When the zinc interstitial in rutile TiO2 [#136] is calculated with HSE06 (remark: a lower state may be missing; the host's gap is unsure; this method missed its lab check), the E_CBM - E(+2/+1) is 0.17 eV. We ran HSE06 on Zr on Mo's site in 2H-MoS2 [P63/mmc] (remark: less sure for a partly filled d or f shell) and found that its E_CBM - E(-1/-2) is 0.63 eV.